r2SCAN meta-GGA predicts that InS$_{6}$Sm$_{3}$ in Cmc2$_{1}$ has a bulk modulus of 66 GPa.
r2SCAN meta-GGA gives Al$_{3}$Si in Pm$\bar{3}$m a bulk modulus of 88 GPa.
r2SCAN+rVV10 gives InSbSe in Pnma (element: Se) an energy of a vacancy of Se in a face of 1.55 eV.
r2SCAN+rVV10 predicts that MgN$_{2}$Ti in R$\bar{3}$m has a magnetic moment of 0.00 μB per atom.
r2SCAN meta-GGA gives the (100) Ga$_{6}$MgRu$_{5}$ surface in Immm a surface energy of 1.56 J/m².
r2SCAN meta-GGA gives the (114) Al$_{5}$Mn$_{3}$ surface in I4/mmm a work function of 4.46 eV.
r2SCAN+U gives Ba$_{2}$CoCu$_{2}$HoO$_{7}$ in Pmmm (remark: 4f levels left out) a computed least direct gap of 0.60 eV.
r2SCAN meta-GGA gives La2TiN3 in C2/c a bulk modulus of 126 GPa.
r2SCAN+rVV10 gives the (10-17) surface of Lu2GeTe in R-3m a work function of 4.33 eV.
r2SCAN meta-GGA predicts that the (113) GeNi$_{5}$Si surface in P4/mmm (remark: on (113), next to Ni) has a barrier to splitting adsorbed H2O in r2SCAN of 0.84 eV, a barrier to splitting gaseous H2O in r2SCAN of 0.10 eV, an energy of H2O's fragments side by side in r2SCAN of -0.69 eV and a transition-state energy for splitting H2O in r2SCAN of 0.096 eV.
r2SCAN+rVV10 predicts that Mn$_{2}$O$_{5}$Sr$_{2}$ in Pbam has a formation energy of -2.70 eV per atom.
r2SCAN meta-GGA gives the (0001) GeY$_{2}$ surface in P$\bar{6}$2m (remark: on the Y3Ge side of (0001), next to Y) a barrier to splitting adsorbed N2 in r2SCAN of 0.99 eV, a transition-state energy for splitting N2 in r2SCAN of -1.862 eV and an energy of N2's fragments side by side in r2SCAN of -4.42 eV.
r2SCAN meta-GGA predicts that the (21$\bar{3}$0) HoInO$_{3}$ surface in P6$_{3}$cm has a surface energy of 1.14 J/m².
r2SCAN meta-GGA gives B$_{36}$CSi$_{9}$Tm$_{2}$ in Cm a bulk modulus of 174 GPa.
r2SCAN meta-GGA gives Ba$_{24}$FeO$_{40}$Sn$_{7}$ in C2 (remark: the magnetic order is undecided) a magnetic moment of 0.06 μB per atom.
r2SCAN meta-GGA gives BiSc$_{2}$Te in P6$_{3}$/mmc a formation energy of -1.10 eV per atom.
r2SCAN+rVV10 predicts that the (110) surface of Ba2In2O5 in Ima2 (remark: may be polar) has a surface energy of 1.45 J/m².
r2SCAN meta-GGA predicts that CaNiIn4 in Cmcm has a shear modulus of 33 GPa and a Young's modulus of 84 GPa.
r2SCAN+rVV10 predicts that CeIn$_{2}$Pt$_{2}$ in P2$_{1}$/m (remark: the magnetic order is undecided) has a magnetic moment of 0.00 μB per atom.
r2SCAN+rVV10 predicts that Mg4TeSe3 in R3m has a density of 3.46 g/cm³, an energy above competing phases of 35 meV/atom and a cohesive energy of 3.55 eV/atom.
HSE06 hybrid DFT predicts that RbAgHfTe3 in P21/m has a computed band gap of 0.83 eV.
an optimally tuned hybrid (PBE-based, with a spin-orbit correction) gives Ag$_{2}$MgSe$_{4}$Sn in I$\bar{4}$ a computed excess of the least direct gap over the band gap, by the optimally tuned hybrid of 0.00 eV.
r2SCAN+rVV10 predicts that the (110) AlGaSb$_{2}$ surface in I$\bar{4}$2d has a semilocal electron affinity of 3.75 eV and a semilocal ionisation energy of 4.85 eV.
DFT (PBEsol) predicts that Ga$_{3}$LaPd$_{2}$ in P6/mmm has a shear modulus of 52 GPa and a Young's modulus of 136 GPa.
r2SCAN meta-GGA predicts that O$_{7}$Ru$_{2}$Tl$_{2}$ in Fd$\bar{3}$m (remark: the magnetic order is undecided) has a magnetic moment of 0.00 μB per atom.
r2SCAN+U gives Bi2NiMnO6 in P21/c a shear modulus of 68 GPa and a Young's modulus of 177 GPa.
r2SCAN+rVV10 predicts that Sc5Se2 in C2/c has a bulk modulus of 71 GPa.
r2SCAN meta-GGA predicts that a neutral copper vacancy defect in wurtzite-stannite copper zinc silicon selenide (in the copper-rich limit) has a formation energy of 0.04 eV.
r2SCAN+U predicts that Na$_{2}$NiO$_{4}$Sn in P2/m has a computed least direct gap of 2.32 eV.
r2SCAN+rVV10 predicts that the (11$\bar{2}$6) Cd$_{5}$STe$_{4}$ surface in R3m has a surface energy of 0.50 J/m².
r2SCAN meta-GGA predicts that the (110) surface of AlMo4S8 in F-43m (slab: large) has an adsorption energy of H by r2SCAN of -0.23 eV.
r2SCAN meta-GGA predicts that dolomite-type B$_{2}$MgO$_{6}$Sn has a magnetic moment of 0.00 μB per atom.